Cs₄KH₅(112̄0) surface in R3̄m, rhombohedral, 6.5 Å thick / GGA-PBEsol / ionization energy 2.87 eV
Y₂ZnAl in P4/mmm, tetragonal / HSE (remark: doubtful: it includes the strain energy of another functional's geometry) / formation energy -0.46 eV atom⁻¹